Ge3Te4 (space group R-3m) by Boltzmann equation in the hybrid HSE06+D3 (remark: without scattering by electrons; metallic, and in good metals electrons carry most of the heat; the lattice part leaves out scattering by electrons, so may be too high) → electronic part of the thermal conductivity (WF law, r2SCAN, 300 K) 10.00 W/mK, κ_L anisotropy (max/min) at room temperature from the HSE06 phonon BTE 2.42, lattice contribution to the thermal conductivity at room temperature, minimized over direction (Boltzmann equation, HSE06 hybrid functional) 1.37 W/mK, Tr(κ_ph)/3 at room temperature at the HSE06 level 2.66 W/mK
(1 1 1) O₃Pm₂ surface (space group Ia3̄) by r2SCAN+rVV10 (remark: 4f levels left out) → valence band maximum below the vacuum level 5.4 eV